Simulation summary

r2SCAN+D3(BJ) predicts that VRb2F4 [I4/mmm, No. 139] has an E_form of -3.07 eV per atom.